Simulation summary

Zn2SnSb3 (Cc); r²SCAN+rVV10; zinc 3d density of states at the Fermi energy per eV per zinc atom: 0.027; tin 5s density of states at the Fermi energy per eV per tin atom: 0.011; tin 5p density of states at the Fermi energy per eV per tin atom: 0.13; antimony 5s density of states at the Fermi energy per eV per antimony atom: 0.013; antimony 5p density of states at the Fermi energy per eV per antimony atom: 0.64
wurtzite InAs; r²SCAN+SOC; spin splitting of the valence band: 0.00 meV; linear-in-k valence-band spin-splitting parameter: 0.11 eV Å; conduction-band spin splitting: 5 meV; conduction-band spin-splitting coefficient α: 1.2 eV Å
Ag3Te2S (Cmcm); r²SCAN+rVV10; Ag–S nearest-neighbor distance: 2.50 Å; closest Te–Te contact distance: 2.71 Å
CaIrZnGa (Cmc21); r²SCAN; plasma frequency: 4.20 eV; root-mean-square Fermi velocity: 5.04 ×10⁵ m/s; electrical resistivity times electron MFP: 16.2 ×10⁻¹⁶ Ω m²; lowest Drude plasma frequency: 1.85 eV; maximum plasma frequency: 5.03 eV; ρ × λ (best axis): 10.0 ×10⁻¹⁶ Ω m²
Sr2BN2I (P21/m); r²SCAN; shear modulus of elasticity: 15.2 GPa; Young's modulus: 40.0 GPa; Poisson's coefficient ν: 0.32; crystallographic density D_x: 3.91 g/cm^3; K: 35.8 GPa; A_U: 0.40 [measured: Sr2BN2I (monoclinic): density = 3.936 g/cm³ (calculated from X-ray cell)]
ScCo2Al (Fm-3m); r²SCAN; reflectance at 450 nm: 48 %; reflectance at 550 nm: 49 %; reflectance at 633 nm: 51 %; reflectance at 650 nm: 51 %
KNaNp2Br8 (P-1); r²SCAN+rVV10; electron effective mass m_e* along the c direction: 11 m₀
C10H26Co3N4O20P4 (P-1); r²SCAN+U+rVV10 shifted to the HSE06 gap; direct absorption onset at α = 1 μm⁻¹: 5.07 eV; calculated excess of the optical onset over the energy gap: 0.27 eV; direct absorption onset at α = 10 μm⁻¹: 6.13 eV; absorption coefficient at 589 nm from direct transitions: 0.00 per μm; ideal solar cell efficiency η (thickness L = 0.5 μm, direct absorption): 0.0 %
TaMnSi (Pnma); r²SCAN; avg. Bader vol. (Ta): 14.4 Å3; avg. Bader vol. (Mn): 11.7 Å3; avg. Bader vol. (Si): 15.6 Å3
ZrAgGa (P-62m); r²SCAN; C11: 199 GPa; C12: 71.3 GPa; C13: 103 GPa; C33: 161 GPa; C44: 90.1 GPa
Sr3B2S6 (C2/m); r²SCAN; energy above the hull (EAH): 85 meV atom⁻¹; cohesive energy per atom: 4.76 eV atom⁻¹; crystallographic density D_x: 3.00 g/cm^3
TiVPd (P4/nmm); r²SCAN; imaginary part of the interband dielectric function at 0.5 eV: 63; imaginary part of the interband dielectric function at 0.75 eV: 48; imaginary part of the interband dielectric function at 1 eV: 42; imaginary part of the interband dielectric function at 1.25 eV: 34; imaginary part of the interband dielectric function at 1.5 eV: 26; imaginary part of the interband dielectric function at 2 eV: 26
Ni2Cu3Ga (Cmcm); r²SCAN; unscreened intraband plasma energy: 5.24 eV; lowest principal unscreened plasma frequency: 4.87 eV; lowest plasmon energy: 13.53 eV; plasmonic quality factor −ε_1/ε_2 at 633 nm: 0.45; α_s (opaque sample): 34 %; visible light transmittance of a 10 nm film: 27 %
Sc2Ru3Zn (R-3m); r²SCAN; width of the hyperbolic region: 0.00 eV; mean imaginary part of the interband dielectric function from 800 to 2500 nm: 53
V4Si4O13 (P-1); r²SCAN+U; volume per atom: 11 Å³/atom
Eu2SnS4 (Pbam); r²SCAN+rVV10; reflectance at 450 nm: 24 %; reflectance at 550 nm: 23 %; reflectance at 633 nm: 21 %; reflectance at 650 nm: 20 %
AuPSe4 (P-1); r²SCAN+rVV10; Pugh's ductility index (B/G): 1.91; compressional wave velocity: 2.24 km/s; transverse speed of sound: 1.25 km/s; average sound speed v_avg: 1.39 km/s; Debye temperature: 135 K; minimal lattice thermal conductivity (k_min): 0.28 W/(m K)
Hf2VPt9 (P4/mmm); r²SCAN; calculated band gap including spin-orbit coupling: 0.00 eV
BaZn3V2O8(OH)2 (R-3m); r²SCAN; barium 5p occupation number per atom: 5.9; occupied Ba 5p band center relative to the valence band maximum: -10.93 eV; zinc 3d occupation number per atom: 9.9; occupied Zn 3d band center relative to the valence band maximum: -4.30 eV; vanadium 3d occupation number per atom: 3.0; occupied V 3d band center relative to the valence band maximum: -3.33 eV
γ′-GaSe; r²SCAN+rVV10; C11: 100 GPa; C12: 27.5 GPa; C13: 10.0 GPa; C33: 34.8 GPa; C44: 9.9 GPa; C14: 0.3 GPa
VNiGa2 (P4/mmm); r²SCAN; imaginary part of the interband dielectric function at 0.5 eV: 28; imaginary part of the interband dielectric function at 0.75 eV: 30; imaginary part of the interband dielectric function at 1 eV: 39; imaginary part of the interband dielectric function at 1.25 eV: 29; imaginary part of the interband dielectric function at 1.5 eV: 26; imaginary part of the interband dielectric function at 2 eV: 20
Ga2O3 (R3m); r²SCAN; in-plane (ab) electron effective mass: 0.25 m₀; electron effective mass m_e* along the c direction: 0.26 m₀ [measured: Ga2O3 (β, C2/m): electron mass = 0.28 m_e (single crystal, approximate), electron mass = 0.284 m_e (single crystal, 300 K, isotropic, no detectable anisotropy, n-type, optical Hall effect)]
La2Rh5Zn2Sn (P4/mbm); r²SCAN; calculated electronic band gap: 0.0 eV
rock salt NaF (Fm-3m); HSE; calculated minimum direct band gap: 8.64 eV; calculated band gap including spin-orbit coupling: 8.62 eV [measured: band gap = 11.5 eV]
Ba2BiO4 (C2); r²SCAN; effective electron mass in the b direction: 0.26 m₀; electron effective mass m_e* along the c direction: 0.30 m₀
C14H36Cd2Cl8N6 (P-1); r²SCAN+rVV10 shifted to the HSE06 gap; refractive index for 589 nm light polarised at an angle of 40° to the a-axis: 1.65; RI at 589 nm (vibration direction 25° from b): 1.65; n (λ = 589 nm, E at 43° to c): 1.66
Sr6AlIr2O12 (C2/m); r²SCAN; plasma frequency: 0.43 eV; root-mean-square Fermi velocity: 1.62 ×10⁵ m/s; electrical resistivity times electron MFP: 557 ×10⁻¹⁶ Ω m²; lowest Drude plasma frequency: 0.05 eV; maximum plasma frequency: 0.61 eV; ρ × λ (best axis): 296 ×10⁻¹⁶ Ω m²
C12H13N3O3 (P-1); r²SCAN+rVV10; C24: -7.2 GPa; C25: -1.4 GPa; C26: 2.3 GPa; C34: -8.8 GPa; C35: 0.4 GPa; C36: 1.4 GPa
Sc6VTe2 (P-62m); r²SCAN; shear modulus of elasticity: 39.6 GPa; Young's modulus: 98.4 GPa; Poisson's coefficient ν: 0.24; crystallographic density D_x: 4.64 g/cm^3; K: 63.2 GPa; A_U: 0.37
Tl2Co3Br8 (C2/m); r²SCAN+U+rVV10; net spin moment: 0.0 μB/atom
Ca3Zn9Al2 (Immm); r²SCAN; real dielectric function ε_1(633 nm): -14; ε″(633 nm): 22
C20H14N4O4 (P-1); r²SCAN+rVV10; Pugh's ductility index (B/G): 3.01; compressional wave velocity: 3.72 km/s; transverse speed of sound: 1.79 km/s; average sound speed v_avg: 2.01 km/s; Debye temperature: 279 K; minimal lattice thermal conductivity (k_min): 0.89 W/(m K)